ZnSiO₃ ilmenite by SevenNet-0 (machine-learned potential) => total energy with respect to the Ibam structure 120.5 meV/atom
SiS₂ in Pa3̄ by PBE+D3 (remark: doubtful: it includes the strain energy of another functional's geometry) => total energy with respect to the Ibam structure 469.7 meV/atom
SiSe₂ in P3̄m1 by PBE+D3(BJ) => total energy with respect to the Ibam structure 22.85 meV/atom
BeCl2 in Fm-3m by DFT (LDA) => total energy with respect to the Ibam structure 983.3 meV/atom